First-principles data

Task: estimate the HSE06 ΔSCF on r²SCAN+rVV10 geometries result for a surface Ge atom (bonded to 3 Ge, and to I of the adsorbate; 0.6 Å below the adsorbate-free surface's top heavy atom; one of 3 alike) beside intact adsorbed HfI4 on bare Ge(100) slab with p(2×2) dimer buckling (surface coverage 0.78 nm⁻²) (remark: its lab check passed, but had no case like this; a 3p hole stands in for the 3d one).
Answer: Ge 3d5/2 binding energy (referenced to the vacuum level of the adsorbate-free surface, calibrated to one measured line) 34.18 eV and Ge 3d5/2 chemical shift referenced to the substrate's own Ge 3d5/2 line 0.36 eV

Q: What does HSE06 ΔSCF on r²SCAN+rVV10 geometries give for a surface Ge atom (bonded to 2 Si and Ge, and to C of the adsorbate; 1.9 Å below the adsorbate-free surface's top heavy atom) beside reacted ZnEt2 (split into C2H5ClZn (with Cl from the slab, on Cl) and C2H5 (on Ge)) on Cl-terminated Si₀.₅Ge₀.₅(100)-(2×1) (one Cl per dimer atom) (surface coverage 0.82 nm⁻²) (remark: its lab check passed, but had no case like this; one random arrangement of the alloy; a 3p hole stands in for the 3d one; other products may be lower)?
A: The Ge 3d5/2 binding energy (referenced to the vacuum level of the adsorbate-free surface, calibrated to one measured line) is 35.11 eV and the Ge 3d5/2 chemical shift referenced to the substrate's own Ge 3d5/2 line is 0.00 eV.